Calculated properties

| Compound | Space group | Case | Functional | Calculated electronic band gap [eV] |
|---|---|---|---|---|
| BeCu2F4 | I-42m | - | HSE06 | 2.17 |
| SrIn2SnO6 | R-3 | +1% biaxial strain in the (0001) plane | HSE06 | 3.83 |